Calculated properties

PTeSbSe₂, isolated sheet; HSE06 hybrid DFT (remark: doubtful: the step to a band edge, which was taken from another method's bands, may not hold here); E_vac − E_CBM 4.6 eV
Ge3SiO8 (space group C2), +0.8% biaxial strain in the (010) plane; DFT (PBE) (remark: without LO-TO splitting); maximum zone-center phonon frequency (no LO-TO splitting) 1029 cm^-1